First-principles data

gaseous Al(SiH3)2, name: bis(silyl)aluminium
functional: ωB97X-D3(BJ)
zero-point energy correction: 1.325 eV

GaP (F-43m), Sc on Ga's site at the coherent twin boundary on (111), a rotation twin, charge 0, relative to its site in the bulk
functional: PBEsol on rescaled r²SCAN geometries (VASP)
remark: not checked against measurements
site energy E_site in hexagonal (ABA) stacking at a distance of 1.2 Å from the central plane of the fault in the anion-face direction: -0.045 eV
site energy ΔE in a cubic stacking environment, 2.0 Å from the centre of the planar defect towards the cation-terminated face: -0.056 eV

Pca2₁ ZrO2 with 6.25% Mn on cation sites, compensated by vacancies on 3.12% of O sites, fully relaxed, single Zr30Mn2O62 SQS
functional: hybrid DFT (HSE06)
remark: not checked against measurements
calculated band-gap energy (counting any defect levels): 3.7 eV

BAs (F-43m, no. 216), four-layer hexagonal inclusion on (111), both interfaces combined
functional: DFT (r2SCAN)
normal displacement across the fault (positive for expansion): 0.094 Å
electron potential-energy step across the fault, towards the cation face: -0.124 eV

pristine NiSi(010) in the Pnma setting with b as the smallest lattice parameter, Ti atom (in Cl3Ti; bonded to 3 Cl, and to 3 Si and 4 Ni of the surface) of reacted TiCl4 (split into Cl3Ti (on Ni and Si) and Cl (on Si)), surface concentration Γ = 0.89 nm⁻²
functional: r²SCAN on r²SCAN+rVV10 geometries
remark: the thin slab distorts; the surface is metastable, as it has a lower form; other products may be lower
ground-state Bader charge of Ti: 1.58 e
q_Bader(Ti) with the core hole (hole charge included): 1.19 e
core-hole-induced increase in the adsorbate's Bader electron count (overestimates CT): 1.33

monoclinic HfO2 (P21/c), Li migration by the interstitial mechanism, path: the lowest for long-range travel within one plane, charge +1
functional: hybrid DFT (HSE06)
remark: not checked against measurements
migration energy ΔEm: 1.20 eV
activation volume for migration (positive when the barrier increases with pressure): 2.2 Å³
rate of change of the diffusion barrier with equibiaxial tensile strain in the (001) plane: -46 meV/%
strain sensitivity of the diffusion (migration) barrier, ∂Em/∂ε, uniaxial stress along [100], tension positive: 25 meV/%

amorphous form of In2O3, O atom (bonded to 4 In at 2.14 to 2.27 Å), sample 2, generated by quenching, no defect introduced
functional: HSE06 on r²SCAN geometries
remark: such values missed their lab check; a learned potential made the glass
¹⁷O quadrupolar coupling constant C_Q: -2.30 MHz

(0001) face of bare cobalt, ordered monolayer of the amine C12H27N (R-NH2 → RNH2*, R = dodecyl), grafting density 3.81 molecules/nm², 1 per simulation cell
functional: BEEF-vdW on rev-vdW-DF2 geometries
remark: not checked against measurements
energy of reaction per attached molecule starting from the unfunctionalised substrate and the gas (negative if downhill): -0.93 eV
substrate work function before coating: 5.14 eV

interstitial H in non-crystalline Ga-Zn oxide of metal ratio Ga:Zn = 5:1, charge state q = +1, hydroxyl with r(O–Ga) = 1.86, 1.90 Å and r(H···O) = 1.78 Å to the next O
functional: DFT (r2SCAN)
remark: a learned potential made the glass; this method's wavenumbers just missed their lab check
harmonic ν(O-H): 3368 1/cm
O–H bond distance: 0.983 Å
Bader charge on H: 0.64 e

an O vacancy in amorphous In-Zn oxide (In:Zn = 1:1), 162-atom sample no. 2
functional: DD-PBE0 + transition-state theory with r²SCAN prefactors
remark: a learned potential made the glass; not checked against measurements
log D (base 10, D in cm²/s) for the +2 charge state at 100 °C: -20.4
log D (base 10, D in cm²/s) for the +2 charge state at 200 °C: -16.7
log D (base 10, D in cm²/s) for the +2 charge state at 300 °C: -14.2
log D (base 10, D in cm²/s) for the +2 charge state at 400 °C: -12.5

gas-phase bond fission of TiF4(CO) yielding TiF3(CO) + F
functional: ωB97M-V//ωB97X-D3(BJ)
remark: not checked against measurements
energy required to break the bond at T = 0 K: 5.41 eV

clean monoclinic ZrO2(001) surface, etch step *Zr + *OH + HF(g) → *Zr-F + H2O(g) (HF turning OH into H2O; once the site has reacted with 1 HF), cell area 1.07 nm²
functional: HSE06-D3(BJ)//r²SCAN+rVV10
remark: not checked against measurements; the surface is metastable, as it has a lower form
ΔE_ads before reaction (negative if bound): -0.75 eV
ΔE_rxn (separated reactants → separated products): 0.89 eV
reaction energy from the separated reactants to the separated products, at the best site found: -0.09 eV
energy of the adsorbed product state with respect to the separated reactants: -0.83 eV

bare W(110), (cyclopentadienyl)tris(dimethylamido)hafnium adsorbed on a full inhibitor layer of methanesulfonic acid (bound by MeSO3H → CH3SO3* + ½ H2; 6.1 per nm²), 1.48 nm² cell
functional: r²SCAN+rVV10
remark: not checked against measurements
non-dissociative adsorption energy (negative if bound): -0.84 eV

Mo2C (Pbcn), Ni on Mo's site
functional: optB86b-vdW on r²SCAN geometries
remark: not checked against measurements
E_sol(Ni), μ_Ni = E_bulk(Ni), μ_Mo = E_bulk(Mo): 1.13 eV

gas-phase reaction Mo(EtCp)(CO)2(NO) + H2 → MoH(CO)2(NO) + EtCpH
functional: transition-state theory on CCSD(T)//PBE0-D3(BJ)
remark: not checked against measurements; the saddle lies below the separated products; oxidative addition wasn't searched
lg(k′/s⁻¹) at 200 °C and 100 Pa coreactant partial pressure, pseudo-first-order: -24.7
lg(k′/s⁻¹) at 300 °C and 100 Pa coreactant partial pressure, pseudo-first-order: -19.0
lg(k′/s⁻¹) at 400 °C and 100 Pa coreactant partial pressure, pseudo-first-order: -15.6

Si-doped Σ11 (113)[1-10] symmetric tilt grain boundary in fcc Ir, 0.86 nm² per solute atom
functional: DFT-PBEsol
remark: the same calculation in r2SCAN missed its lab check
E_seg,min (from a bulk Ir substitutional site, negative if bound): -0.54 eV